DFT results

Calculations on a Ga atom (neighbours O at 1.85, 1.86, 1.87 and 1.91 Å; nearest metal Zn at 2.88 Å; 2.62 Å from the defect) at an O vacancy (charge +2; the missing O was bonded to 3 Ga; nearest metals Ga at 2.3 Å, Ga at 2.6 Å, Ga at 2.8 Å, Ga at 2.8 Å and Zn at 2.9 Å) in a-InGaZnO (In:Ga:Zn = 1:3:2) with r²SCAN ΔSCF (remark: not checked against measurements; a learned potential made the glass; without the cell's charged background, about 0.2 eV higher per unit of positive charge) yield a gallium 2p core-level binding energy minus its mean value in the film without defects of 0.42 eV.
With rev-vdW-DF2//r²SCAN+rVV10, we obtain for the reaction C4H9S* + H2 → BuSH + H* at a full inhibitor layer of butanethiol (bound by BuSH + OH* → C4H9S* + H2O; 4.1 per nm²) on amorphous WO3 slab with a surface OH density of 4.1 per nm², modeling the native oxide on tungsten (1.46 nm² supercell) (remark: r2SCAN+rVV10 missed its lab check on layers' densities and losses; one patch of a glass that a learned potential made) a ΔETS (vs. separated reactants) of 1.41 eV, a largest Ea from a path minimum of 1.39 eV, a ΔE, separated reactants → adsorbed products of 0.79 eV, a reaction energy from the separated reactants to the separated products of 1.28 eV and an E_des of the gaseous product of 0.49 eV.
With DFT (PBEsol), we obtain for the band of the bend of SiH bonded to three Si (2 modes per cell) at the reacting site after the step SiH2Cl2(g) → SiHCl2* + H* (at the two atoms of one dimer (bare Si and bare Si)) on clean (2 × 1) Si(001) surface (cell area 2.4 nm²) (remark: not checked against measurements; the product may have lower forms) an IR intensity per cell from the dynamic dipole normal to the surface of 0.9 km/mol.
With r²SCAN-D4//PBE0-D3(BJ), we obtain for the gas-phase reaction SiMe2(NMe2)2 + NH3 → SiMe2(NH2)(NMe2) + HNMe2 (remark: not checked against measurements; the barrier from the reactants' complex may be much higher) an enthalpy of activation at 298 K (one step, relative to separated reactants) of 123.3 kJ mol⁻¹.
With LC-ωPBE-D3(BJ)/SMD//B3LYP-D4, we obtain for the aqueous cleavage of the Si-H bond of Si(OSiH3)3-H (a cluster model of silicon's native oxide) by water (helped by H3PO4) (associative pathway, 3 additional explicit waters, etchant concentration 1 mol/L) (remark: this method missed its lab check) a free energy of the pre-reaction complex with respect to the isolated reactants at 25 °C of 34.6 kJ mol⁻¹, a G(adduct intermediate) − G(separated reactants) at 25 °C of 79.5 kJ mol⁻¹, a relative Gibbs free energy of transition state 2 at 25 °C (Si–H bond cleavage plus 2 H transfers, separated reactants = 0) of 108.3 kJ mol⁻¹ and a ΔG of the product complex vs. separated reactants (25 °C) of -56.2 kJ mol⁻¹.
Calculations on the gas-phase ligand exchange Ir(acac)(cod) + BH3 → IrH(cod) + BH2OC(CH3)(CHC(CH3)(O)) (acac: acetylacetonate, cod: 1,5-cyclooctadiene) with ωB97X-D3(BJ) yield a ΔSTS (298 K, 1 bar, singlet, step 2 of 2, vs. separated reactants) of -155.5 J/(mol K) and a zero-point vibrational energy (ZPVE) of the transition state relative to the separated reactants for singlet step 2 of 2 of 12.7 kJ mol⁻¹.
Calculations on the reaction ReH3(g) → ReH2(g) + H(g) with ωB97M-V//ωB97X-D3(BJ) (remark: not checked against measurements; a ground state's spin is unsure) yield a bond dissociation energy D_0 of 2.66 eV.
Calculations on an added F atom (bonded to 1 Al at 1.74 Å; 1.5 Å into the amorphous Al2O3 from the interface) at an O vacancy with added 2 F (charge 0; 0.8 Å into the amorphous Al2O3 from the interface) in a stack of Al2O3 (amorphous) on In2O3(001) (bixbyite) with HSE06 ΔSCF (remark: atoms' shifts narrowly missed their lab check; one small model of the interface; includes a wider rearrangement of the stack) yield a core-level F 1s binding energy (from the valence band maximum of bixbyite In2O3, calibrated to one measured line) of 682.12 eV.